Computed values

SevenNet-l3i5 (machine-learned potential) run on PdFeYSi2 [I-4m2] finished: lowest zone-centre optic mode frequency (negative when imaginary) = 121.6 cm-1
SevenNet-0 (machine-learned potential) run on Hf3PTe3 [P21/m] finished: lowest zone-centre optic mode frequency (negative when imaginary) = 35.90 cm-1
PET-MAD-S 1.6 (machine-learned potential) run on Mg5VRh6 [Cmmm] finished: lowest zone-centre optic mode frequency (negative when imaginary) = 106.1 cm-1
PBEsol run on Ba2TaS2Se2 [I4/mmm] finished: lowest zone-centre optic mode frequency (negative when imaginary) = 61.00 cm-1
PBEsol run on AlNiRuMg [F-43m] finished: lowest zone-centre optic mode frequency (negative when imaginary) = 196.3 cm-1
r2SCAN run on ordered FeGa0.2Al0.8 [P4/mmm] (remark: doubtful: it relaxed to a cell whose proportions differ from the given one's by over 8%) finished: lowest zone-centre optic mode frequency (negative when imaginary) = 65.23 cm-1
PET-OMat-S (machine-learned potential) run on SrInAlTe4 [P4/nbm] finished: lowest zone-centre optic mode frequency (negative when imaginary) = 39.44 cm-1
PET-OMAD-S (machine-learned potential) run on AuKTe2 [P4/mbm] finished: lowest zone-centre optic mode frequency (negative when imaginary) = 13.10 cm-1
r2SCAN run on Ag2Te2S [C2/m] finished: lowest zone-centre optic mode frequency (negative when imaginary) = 28.43 cm-1
PBEsol run on ZnAgScY [F-43m] finished: lowest zone-centre optic mode frequency (negative when imaginary) = 82.38 cm-1
PET-OMat-S (machine-learned potential) run on RhIrW2 [I4/mmm] finished: lowest zone-centre optic mode frequency (negative when imaginary) = 125.0 cm-1
MACE-MPA-0 (machine-learned potential) run on SnInCu [P42/mmc] finished: lowest zone-centre optic mode frequency (negative when imaginary) = 48.97 cm-1
PBEsol run on Pd2BaGe [R-3m] finished: lowest zone-centre optic mode frequency (negative when imaginary) = 55.26 cm-1
PBEsol run on Cd4HgSe5 [R3m] finished: lowest zone-centre optic mode frequency (negative when imaginary) = 19.96 cm-1
PET-OMAD-S (machine-learned potential) run on InAu4Ca5 [P4/mmm] finished: lowest zone-centre optic mode frequency (negative when imaginary) = 33.90 cm-1
MACE-MPA-0 (machine-learned potential) run on Li2IrSi3 [P63/mmc] finished: lowest zone-centre optic mode frequency (negative when imaginary) = 72.03 cm-1
PET-OMat-S (machine-learned potential) run on Al2Fe3Ti [P4/mmm] finished: lowest zone-centre optic mode frequency (negative when imaginary) = 149.0 cm-1
LDA run on Al3AsSb2 [P63mc] finished: lowest zone-centre optic mode frequency (negative when imaginary) = 33.18 cm-1
PBEsol run on Sc3C [R-3m] finished: lowest zone-centre optic mode frequency (negative when imaginary) = 43.27 cm-1
MACE-MPA-0 (machine-learned potential) run on TiNb2HfO8 [Cmm2] finished: lowest zone-centre optic mode frequency (negative when imaginary) = 74.44 cm-1
PBEsol run on Rb2RuCl5Br [I4mm] finished: lowest zone-centre optic mode frequency (negative when imaginary) = 39.80 cm-1
PBEsol run on AgBaI3 [C2/m] finished: lowest zone-centre optic mode frequency (negative when imaginary) = 23.67 cm-1
MEAM (force field) run on Co3Cu [R-3m] finished: lowest zone-centre optic mode frequency (negative when imaginary) = 94.05 cm-1
PBEsol run on Ga5Co2Hf [I4/mmm] finished: lowest zone-centre optic mode frequency (negative when imaginary) = 94.24 cm-1
PBEsol run on ZnLa2Ca [Immm] finished: lowest zone-centre optic mode frequency (negative when imaginary) = 34.94 cm-1
MACE-MPA-0 (machine-learned potential) run on HgZnSeTe [Pmn21] finished: lowest zone-centre optic mode frequency (negative when imaginary) = 23.44 cm-1
MACE-MPA-0 (machine-learned potential) run on MoTaAs2 [P-3m1] finished: lowest zone-centre optic mode frequency (negative when imaginary) = 120.4 cm-1
PET-OMat-S (machine-learned potential) run on Pd6PtMo2 [C2/m] finished: lowest zone-centre optic mode frequency (negative when imaginary) = 90.12 cm-1
PBEsol run on IrFe2 [C2/m] (remark: doubtful: it relaxed to a cell whose proportions differ from the given one's by over 8%) finished: lowest zone-centre optic mode frequency (negative when imaginary) = 75.93 cm-1
rVV10 run on V2CuF12 [P-1] finished: lowest zone-centre optic mode frequency (negative when imaginary) = 72.88 cm-1
PET-OMat-S (machine-learned potential) run on Zn3Cu2Ni [P-3m1] finished: lowest zone-centre optic mode frequency (negative when imaginary) = 56.07 cm-1
PBEsol run on CrNb2TaN2 [P4/nmm] finished: lowest zone-centre optic mode frequency (negative when imaginary) = 65.06 cm-1